Computed values

## HfS2Se4Te2Zr3 in Cm
PET-OMat-S (machine-learned potential) results
remark: doubtful: it includes the strain energy of another functional's geometry
heat of formation: -1.28 eV atom⁻¹

## Al2CaTe4 in I422
HSE06 hybrid DFT results
heat of formation: -0.91 eV atom⁻¹

## Zn5STe4 in R3m
r2SCAN+D4 results
remark: doubtful: it includes the strain energy of another functional's geometry
heat of formation: -0.60 eV atom⁻¹

## NaMgBi in R-3m
PBEsol+D3(BJ) results
remark: doubtful: it includes the strain energy of another functional's geometry
heat of formation: -0.35 eV atom⁻¹

## AgCdCu in I4mm
PET-OMAD-S (machine-learned potential) results
remark: doubtful: it relaxed to a cell whose proportions differ from the given one's by over 8%
heat of formation: 0.02 eV atom⁻¹

## AgCdPO4 in I-4
DFT (PBEsol) results
heat of formation: -1.53 eV atom⁻¹

## AlGa4N6Sc in P3m1
AM05 results
remark: doubtful: it includes the strain energy of another functional's geometry
heat of formation: -0.80 eV atom⁻¹

## SnCdSe2 in P63mc
optB88-vdW results
remark: doubtful: it includes the strain energy of another functional's geometry
heat of formation: -0.34 eV atom⁻¹

## As3B2In4Sb3 in P3m1
TM results
heat of formation: 0.39 eV atom⁻¹

## AlH6KLiNa in F-43m
r2SCAN+D3(BJ)-ATM results
heat of formation: -0.35 eV atom⁻¹

## BaCu2HfSe4 in I222
BLYP results
remark: doubtful: it includes the strain energy of another functional's geometry
heat of formation: -1.09 eV atom⁻¹

## Cs2HgSe in Fm-3m
DFT (PBEsol) results
heat of formation: -0.77 eV atom⁻¹

## IrRuSc2 in Fm-3m
r2SCAN meta-GGA results
heat of formation: -0.92 eV atom⁻¹

## Cd2SnSiBi4 in I-42m
SG4 results
heat of formation: 0.25 eV atom⁻¹

## BaCd4In4Sr3 in Pm
HSE06 hybrid DFT results
heat of formation: -0.46 eV atom⁻¹

## CdSi2SrZn in I-4m2
WC results
heat of formation: -0.27 eV atom⁻¹

## Nb2Rh3Ta in P4/mmm
SG4 results
heat of formation: -0.44 eV atom⁻¹

## SnP in C2/m
rVV10 results
heat of formation: 0.03 eV atom⁻¹

## CsRbIn2Br6 in Cm
MS0 results
heat of formation: -1.38 eV atom⁻¹

## Mn2Sb2Sr in P-3m1
PET-OMat-S (machine-learned potential) results
remark: not the ground state; doubtful: it relaxed to a cell whose proportions differ from the given one's by over 8%
heat of formation: -0.22 eV atom⁻¹

## ScRuNiSn in F-43m
PET-OMat-S (machine-learned potential) results
heat of formation: -0.46 eV atom⁻¹

## Mg6S5Se in P-62m
DFT (PBEsol) results
heat of formation: -1.43 eV atom⁻¹

## Ca3Nb2O8 in C2/m
r2SCAN meta-GGA results
heat of formation: -3.12 eV atom⁻¹

## AgAlHfNi in P63mc
SOGGA results
heat of formation: -0.35 eV atom⁻¹

## In6Ti in Fm-3m
DFT (PBEsol) results
heat of formation: -0.01 eV atom⁻¹

## Ca3OZn in Pm-3m
r2SCAN-L results
heat of formation: -1.30 eV atom⁻¹

## Cd2Mg4S5Se in R3m
r2SCAN meta-GGA results
heat of formation: -1.35 eV atom⁻¹

## AlBGaInSb4 in Pm
DFT (PBEsol) results
heat of formation: 0.13 eV atom⁻¹

## CuSCO3F3 in R-3
SevenNet-0+D3(BJ) (machine-learned potential) results
heat of formation: -1.21 eV atom⁻¹

## CoNi4 in Immm
SCAN results
remark: doubtful: it includes the strain energy of another functional's geometry
heat of formation: -0.01 eV atom⁻¹

## AlCd2In3Y6 in I4mm
r2SCAN meta-GGA results
heat of formation: -0.53 eV atom⁻¹

## AlGaZr8 in P4/m
DFT-LDA results
remark: doubtful: it includes the strain energy of another functional's geometry
heat of formation: -0.19 eV atom⁻¹